r2SCANh run on GaAl₅P₃As₃ (P31m, #157) (remark: doubtful: it includes the strain energy of another functional's geometry) finished: excess enthalpy over a mechanical mixture of P3m1 Ga₂PAs and P3m1 Al₂PAs = 4.811 meV/atom